{"compound": "clean silicon(001)-2×1 with its top two layers of germanium", "system": "neutral Sb atom on Si's site, in-plane supercell area 2.36 nm²", "method": "r²SCAN+rVV10", "mean length of the Sb atom's bonds to the host (in the third atomic layer (between the dimer rows)) [Å]": 2.60, "mean length of the Sb atom's bonds to the host (in the fourth atomic layer (between the dimer rows)) [Å]": 2.58, "mean length of the Sb atom's bonds to the host (in the fourth atomic layer (under a dimer row)) [Å]": 2.56, "average Sb–host bond length for Sb in the sixth atomic layer [Å]": 2.56, "mean length of the Sb atom's bonds to the host (in the ninth atomic layer) [Å]": 2.55}
{"compound": "H-covered Si(001)-2×1, strained by +3.0% in its plane", "system": "neutral Sb atom on Si's site, 2.51 nm² cell", "method": "r²SCAN+rVV10", "average Sb–host bond length for Sb in the sixth atomic layer [Å]": 2.59, "mean length of the Sb atom's bonds to the host (in the ninth atomic layer) [Å]": 2.58, "mean length of the Sb atom's bonds to the host (in the top atomic layer, without that site's H) [Å]": 2.65}